Crystal; Symmetry; Method; Optical dielectric constant (real part, 633 nm); Imaginary dielectric function ε2(633 nm)
BaPd4Bi12; Im-3, #204; r2SCAN+rVV10; -12; 23
Hf2MoIr; P4/mmm, #123; r2SCAN; 4.9; 19